Calculated properties

| crystal | symmetry | method | bulk modulus B [GPa] |
|---|---|---|---|
| Cs2LiPO4 | Cmc2_1, orthorhombic | r²SCAN | 33 |